r2SCAN+rVV10 gives LiTlReCl$_{6}$ (P-31c, #163) a VB1–VB2 splitting in the spin channel of the VBM of 0.00 eV.

r2SCAN predicts that Ga3Al2P3S3 (Pmm2) has an electric field gradient V$_{zz}$ at Al of -2.13 ×10²¹ V/m², an asymmetry parameter η of the Al EFG tensor of 0.03, an Al quadrupolar coupling magnitude of 7.54 MHz and a highest pure quadrupole resonance frequency of aluminum of 2.26 MHz.

r2SCAN+rVV10 predicts that OsO$_{2}$F$_{3}$ (Pc, #7) has a C44 of 18.8 GPa, a C55 of 19.1 GPa, a C66 of 16.5 GPa, a C15 of 4.6 GPa, a C25 of 2.1 GPa and a C35 of 2.5 GPa.

r2SCAN+rVV10 gives TaMoTe$_{4}$ (Pmn2$_{1}$, #31) a number of electrons in occupied 5d states per Ta atom of 4.1, a Ta 5d-band center vs. E$_{F}$ (occupied states) of -2.36 eV, a number of electrons in occupied 4d states per Mo atom of 5.4, a Mo 4d-band center vs. E$_{F}$ (occupied states) of -2.27 eV, a number of electrons in occupied 5s states per Te atom of 1.8 and a Te 5s-band center vs. E$_{F}$ (occupied states) of -11.30 eV.

r2SCAN predicts that BiZnO$_{3}$ (P-1, #2) has a hydrostatic pressure coefficient of the energy gap of -15.6 meV/GPa, a computed band-gap deformation potential dE_g/d ln V of 1.47 eV, a computed dE_g^dir/d ln V of 0.85 eV and a bulk modulus of 94.6 GPa.

r2SCAN gives Ti$_{4}$AlGeC$_{2}$ (P-6m2, #187) a modulus of rigidity of 121 GPa, a tensile modulus of 289 GPa, a Poisson's coefficient ν of 0.19, a density of 4.82 g/cm³, a bulk modulus of 156 GPa and a universal anisotropy factor A$_{U}$ of 0.00.

r2SCAN+rVV10 gives K2PuCl5 (Pnma) a VB1–VB2 splitting in the spin channel of the VBM of 0.00 eV and an absolute VBM↑–VBM↓ separation of 2.06 eV.

r2SCAN+U+rVV10 gives CsPb$_{2}$MnCl$_{8}$ (P-1, #2) a net spin moment of 0.00 μB per atom.

r2SCAN predicts that SrCa3O4 (Pm-3m) has an electron band mass of 0.57 m₀.

r2SCAN gives Ni$_{4}$CuZn$_{5}$ (P4/mmm, #123) a volume of 11.8 Å³/atom.

r2SCAN gives Y$_{2}$ZnS$_{4}$ thiospinel a C11 of 107 GPa, a C12 of 54.1 GPa and a C44 of 36.4 GPa.

r2SCAN predicts that Sr3Zn3Ge2 (Cmcm) has a N(E$_{F}$) of 0.38 per eV per atom.

r2SCAN predicts that Ba$_{3}$Au$_{4}$Sn$_{4}$ (Immm, #71) has a bare conduction-electron plasma energy E$_{p}$ of 3.41 eV, a minimum unscreened plasma energy over polarizations of 2.01 eV, a lowest plasmon excitation energy of 10.66 eV, a Q$_{LSP}$ (−ε′/ε″) at 633 nm of 0.42, a percentage of solar radiation absorbed by an opaque slab of 43 % and a light transmittance τ$_{v}$ of a 10 nm layer of 39 %.

r2SCAN gives SnGe (P6$_{3}$mc, #186) a mean atoms-in-molecules (AIM) charge on Sn of 0.38 e and a mean atoms-in-molecules (AIM) charge on Ge of -0.38 e.

r2SCAN gives Ca$_{12}$Rh$_{5}$ (I4/m, #87) a volume of 26.3 Å³/atom.

r2SCAN gives CrTi$_{2}$Te$_{4}$ (C2/m, #12) a saturation magnetic polarisation J$_{s}$ of 0.39 T and an electron spin polarisation at ε$_{F}$ of 100 %.

r2SCAN gives Ni$_{2}$Ga$_{2}$Ge (P-3m1, #164) an average volume of nickel atoms by Bader partitioning of 12.3 Å^3, an average volume of gallium atoms by Bader partitioning of 14.2 Å^3 and an average volume of germanium atoms by Bader partitioning of 15.3 Å^3.

HSE06 gives La$_{2}$O$_{2}$Se (I4/mmm, #139) a computed bandgap of 3.45 eV.

r2SCAN predicts that HfMoMn$_{4}$ (F-43m, #216) has a bare conduction-electron plasma energy E$_{p}$ of 1.69 eV, a lowest plasmon excitation energy of 17.68 eV, a percentage of solar radiation absorbed by an opaque slab of 42 %, a light transmittance τ$_{v}$ of a 10 nm layer of 17 % and an average interband ε₂ between 800 and 2500 nm of 42.

r2SCAN gives Sc$_{3}$AlO$_{6}$ (R-3, #148) an electron effective mass m$_{n}$* (density of states) of 3.4 m₀, an effective density of states at the conduction band edge at 300 K of 1.6e+20 cm^-3, an energy offset of the second conduction band from the first of 0.09 eV, a hole mass of 2.8 m₀, an effective hole mass for density of states calculations of 7.3 m₀ and a N$_{V}$ (300 K) of 4.9e+20 cm^-3.

HSE06 gives Li₃Sm₂DyTe₆ (No. 12) (remark: 4f levels left out) a computed minimum direct band gap of 2.14 eV, a computed fundamental gap including spin–orbit effects of 1.15 eV and a computed lowest direct bandgap including spin-orbit interaction of 2.04 eV.

r2SCAN predicts that Sc$_{2}$Au$_{8}$Zn (Immm, #71) has a bare conduction-electron plasma energy E$_{p}$ of 4.90 eV, a minimum unscreened plasma energy over polarizations of 3.93 eV, a lowest plasmon excitation energy of 10.76 eV, a Q$_{LSP}$ (−ε′/ε″) at 633 nm of 0.45, a percentage of solar radiation absorbed by an opaque slab of 37 % and a light transmittance τ$_{v}$ of a 10 nm layer of 28 %.

r2SCAN+rVV10 predicts that Cs$_{3}$TlAu$_{6}$S$_{5}$ (P31m, #157) has a hydrostatic pressure coefficient of the energy gap of -42.3 meV/GPa, a computed band-gap deformation potential dE_g/d ln V of 0.60 eV, a computed dE_g^dir/d ln V of 0.05 eV and a bulk modulus of 14.3 GPa.

r2SCAN shifted to the HSE06 gap gives AgPaVS$_{4}$ (Imma, #74) a computed absorption edge offset above E$_{g}$ of 0.14 eV, a threshold energy for direct absorption of 10 per micrometer of 1.96 eV, an α at 589 nm (direct transitions only) of 13 per μm and an ideal solar cell efficiency η (thickness L = 0.5 μm, direct absorption) of 27.0 %.